A neutral Si vacancy defect (Vac_Si) in B20 TcSi (32-atom cell) was studied in r2SCAN meta-GGA, where its average nearest-neighbor outward relaxation at the defect site equals -0.035 Å and its maximum change in position of a host atom equals 0.100 Å. A neutral N interstitial (N_i) in LaRuPd2Al4 [R-3m, no. 166] (32-atom cell) was studied in r2SCAN+SOC, where its mean density of states in a window of roughly ±0.4 eV centred on EF equals 0.350 states/eV per atom. S on the Cl site (S_Cl) in VH4O2Cl2 [C2/m, no. 12] (1 in 10) was studied in r2SCAN meta-GGA (remark: not the ground state), where its cell length a equals 7.274 Å, its cell length b equals 8.690 Å, its c-axis lattice parameter equals 3.609 Å, its mean distance between the dopant and its 2 nearest neighbours equals 2.230 Å and its relative change in volume per atom equals -1.139 %. Pd on the Ru site (Pd_Ru) in Ru2Al3 [I4/mmm, no. 139] (1 in 18) was studied in GAM (remark: doubtful: it includes the strain energy of another functional's geometry), where its substitution energy equals -0.14 eV. The (001) surface of SmVO3 [Pnma] (5.4 Å film) was studied in PBEsol+SOC, where its E_vac − EF equals 3.39 eV. Within r2SCAN meta-GGA, the neutral Sc self-interstitial (Sc_i) in Y5Sc3 [P4mm, no. 99] (32-atom cell, Sc-rich) is found to have an E_f of 1.16 eV. Within DFT-LDA, W on the Ta site (W_Ta) in TaNi6Ga [P4/mmm, no. 123] (1 in 4) (remark: doubtful: it includes the strain energy of another functional's geometry) is found to have a substitution energy of 1.25 eV. Within GGA-PBEsol, a neutral Pt vacancy defect (Vac_Pt) in Mg3Pt2PdGa3 [P31m, no. 157] (27-atom cell, from the pure elements) is found to have an E_f of 2.02 eV. Within HISS, the AgCu9(010) surface [C2/m, no. 12] (3.6 Å film) is found to have an E_vac − EF of 4.57 eV. Within DFT-LDA, a neutral Sc-on-In antisite defect (Sc_In) in ScZr9In2 [P4/mmm, no. 123] (24-atom cell) is found to have a mean density of states in a window of roughly ±0.4 eV centred on EF of 1.241 states/eV per atom. Within MACE-MPA-0 (machine-learned potential), Ag2PbSnCl6 [R3, no. 146] is found to have a G_VRH of 3.53 GPa, an aggregate Young's modulus Y (VRH) of 10.03 GPa, an elastic constant C11 of 27.44 GPa, an elastic constant C12 of 23.37 GPa, an elastic constant C13 of 15.56 GPa and an elastic constant C33 of 25.11 GPa. Within HSE06 hybrid DFT, MgZnIn [P-6m2, no. 187] is found to have a mean density of states in a window of roughly ±0.2 eV centred on EF of 0.313 states/eV per atom and a mean carrier speed at the Fermi energy of 13.09 10⁵ m/s. Within HSEsol, the Zr4NiGe(100) surface [I422, no. 97] (13.0 Å film) is found to have an E_vac − EF of 2.98 eV. Ba2NiO4 [I4/mmm, no. 139] was studied in DFT-LDA, where its mean density of states in a window of roughly ±0.4 eV centred on EF equals 1.060 states/eV per atom. Pb on the Si site (Pb_Si) in chalcopyrite-type zinc silicon diphosphide (10% Pb) was studied in HSE06 hybrid DFT, where its cell length a equals 5.429 Å, its c-axis lattice parameter equals 10.57 Å, its mean distance between the dopant and its 4 nearest neighbours equals 2.540 Å and its relative change in volume per atom equals 2.273 %. Within r2SCAN+D4, a sheet of InGaS2 [P6_3mc, no. 186] (3 layers) is found to have an effective mass of electrons of 0.22 m0.